First-principles data

Calculations on one impact of a neutral 50 eV Ar atom on bare Mo(110) (incident at 75° from the normal, on a line that passes 1.83 Å from Mo at the top and 1.43 Å from Mo at the top, slab at 0 K, depths below the host's highest atom, negative above it) with r²SCAN molecular dynamics (remark: one trajectory, not a mean) yield a gain in potential energy (at 153.8 fs) of 0.78 eV and a gain in potential energy (at 199 fs) of 0.38 eV.

With r²SCAN molecular dynamics, we obtain for the recoil ejection of P from the surface of clean GaP(110) surface (P sitting 2.13 Å below the top atom, 4-fold coordinated to substrate Ga, one run after a 11.29 eV kick straight out along the normal, lateral cell area 1.25 nm², 0 K) a gain in potential energy (at 6.54 fs) of 1.23 eV, a gain in potential energy (at 13.72 fs) of 3.12 eV, a gain in potential energy (at 21.58 fs) of 3.55 eV, a gain in potential energy (at 30 fs) of 4.82 eV, a gain in potential energy (at 41.14 fs) of 6.51 eV and a gain in potential energy (at 52.16 fs) of 7.22 eV.

Calculations on one impact of a neutral 25 eV H atom on a-SiO₂ surface with 4.1 Si-CH₃ moieties per nm² (incidence angle 0° from the normal, closest approach of the incident line 0.98 Å to H 1.2 Å up and 1.54 Å to H 1.4 Å up from the top, substrate temperature 0 K, depths taken below the uppermost host atom, with negative values above it) with r²SCAN molecular dynamics (remark: one trajectory, not a mean; a learned potential made the glass) yield a gain in potential energy (at 0.1 fs) of -0.02 eV, a gain in potential energy (at 1 fs) of -0.01 eV, a gain in potential energy (at 2 fs) of 0.09 eV, a gain in potential energy (at 2.9 fs) of 0.53 eV, a gain in potential energy (at 3.8 fs) of 1.45 eV and a gain in potential energy (at 4.7 fs) of 1.81 eV.

With r²SCAN molecular dynamics, we obtain for the recoil ejection of HF from the surface of initially bare Ge(100), with buckled dimers (p(2×2)), then modified (added HF: 6.3 per nm²) (kick along the outward normal to the group HF as a whole, which has no covalent bonds to the surface and whose F is outermost, 1.28 nm² cell at 0 K, one trajectory after a recoil of 1.415 eV) (remark: may be off, as the trajectory didn't conserve energy well) a gain in potential energy (at 136.3 fs) of 0.68 eV, a gain in potential energy (at 163.3 fs) of 0.84 eV and a gain in potential energy (at 191.8 fs) of 0.80 eV.

With r²SCAN molecular dynamics, we obtain for the recoil ejection of HfF3 from the surface of fluorinated monoclinic HfO₂(001), 7.6 nm⁻² bridging F, then 0.9 nm⁻² O swapped for 2 F each (single trajectory, E_recoil = 23.94 eV, HfF₃ with its bridging ligands kicked collectively along the outward normal, 4 Hf–O + 3 F–Hf bonds to the surface, Hf depth 2.30 Å below the top atom, cell area 1.06 nm², 0 K) (remark: may be off, as the trajectory didn't conserve energy well) a gain in potential energy (at 276.93 fs) of 16.61 eV.

Calculations on the recoil ejection of SiH3 from the surface of Si(110), with one H on each top Si atom, then modified (added H: 3.2 per nm²) (kick along the outward normal to the group SiH3 as a whole, which has 1 Si-Si bond to the surface and whose Si lies 0.91 Å below the highest atom, 1.25 nm² cell at 0 K, one trajectory after a recoil of 4.1 eV) with r²SCAN molecular dynamics yield a gain in potential energy (at 11.77 fs) of 0.68 eV, a gain in potential energy (at 22.05 fs) of 1.38 eV, a gain in potential energy (at 37.46 fs) of 2.18 eV, a gain in potential energy (at 55.54 fs) of 2.90 eV and a gain in potential energy (at 79.74 fs) of 3.33 eV.

With r²SCAN molecular dynamics, we obtain for the recoil ejection of O from the surface of bare IrO2(110) (kick along the outward normal to the O atom, which has 2 O-Ir bonds to the surface and is outermost, 1.20 nm² cell at 0 K, one trajectory after a recoil of 5.914 eV) a gain in potential energy (at 6.71 fs) of 1.69 eV, a gain in potential energy (at 15.31 fs) of 3.58 eV, a gain in potential energy (at 27.45 fs) of 4.79 eV, a gain in potential energy (at 41.66 fs) of 5.22 eV and a gain in potential energy (at 65.66 fs) of 5.52 eV.

With r²SCAN molecular dynamics, we obtain for one impact of a neutral 35 eV Ar atom on bare TiN(100) (incident along the normal, aimed at a point 0.1 Å from the middle of the widest gap between the top atoms, on a line that passes 1.40 Å from N at the top and 1.58 Å from N at the top, slab at 0 K, depths below the host's highest atom, negative above it) (remark: one trajectory, not a mean) a gain in potential energy (at 29.8 fs) of 19.32 eV, a gain in potential energy (at 52.6 fs) of 22.68 eV, a gain in potential energy (at 117.1 fs) of 21.34 eV, a gain in potential energy (at 147.1 fs) of 11.62 eV, a gain in potential energy (at 170.1 fs) of 9.62 eV and a gain in potential energy (at 192.6 fs) of 13.88 eV.

Calculations on the recoil ejection of O from the surface of fluorinated bixbyite In2O3(111), with 10.1 F per nm² (O sitting 1.27 Å below the top atom, 3-fold coordinated to substrate In, one run after a 7.199 eV kick straight out along the normal, lateral cell area 1.78 nm², 0 K) with r²SCAN molecular dynamics yield a gain in potential energy (at 5.89 fs) of 0.93 eV, a gain in potential energy (at 12.62 fs) of 3.17 eV, a gain in potential energy (at 19.97 fs) of 4.95 eV, a gain in potential energy (at 32.21 fs) of 5.80 eV, a gain in potential energy (at 47.99 fs) of 6.33 eV and a gain in potential energy (at 68.99 fs) of 6.50 eV.

With r²SCAN molecular dynamics, we obtain for the recoil ejection of Cl from the surface of surface obtained by adding 1.1 Cl atoms per nm² to bare Al(110) (single trajectory, topmost Cl bonded to 1 surface Al atom and given 4.867 eV of kinetic energy along the outward normal, 0.90 nm² supercell, T = 0 K) (remark: the fragment may still share charge with the slab where its flight was stopped) a gain in potential energy (at 10.24 fs) of 0.74 eV, a gain in potential energy (at 22.39 fs) of 1.66 eV, a gain in potential energy (at 36.6 fs) of 2.39 eV, a gain in potential energy (at 50.4 fs) of 2.91 eV, a gain in potential energy (at 69.62 fs) of 3.45 eV and a gain in potential energy (at 91.81 fs) of 3.83 eV.

Calculations on the recoil ejection of WCl2 from the surface of surface obtained by adding 7.1 Cl atoms per nm² to bare W(110) (WCl₂ with its shared ligands kicked outward normal to the surface, its W bonded to 10 surface W atoms and its Cl atoms making 4 bonds to surface W, W 1.93 Å under the uppermost atom, 0.85 nm², 0 K, one run at 11.87 eV recoil) with r²SCAN molecular dynamics yield a gain in potential energy (at 17.2 fs) of 1.52 eV, a gain in potential energy (at 36.1 fs) of 3.30 eV, a gain in potential energy (at 60.17 fs) of 5.10 eV, a gain in potential energy (at 84.88 fs) of 6.47 eV, a gain in potential energy (at 114.19 fs) of 8.02 eV and a gain in potential energy (at 154.38 fs) of 9.15 eV.

With r²SCAN molecular dynamics, we obtain for one impact of a neutral 25 eV Kr atom on MoS₂ in the monolayer limit (incidence along the surface normal, impact parameters of 1.44 Å and 1.89 Å with respect to two first-layer S atoms, surface temperature 0 K, depth counted downward from the top host atom) (remark: one trajectory, not a mean) a gain in potential energy (at 395.8 fs) of 8.52 eV.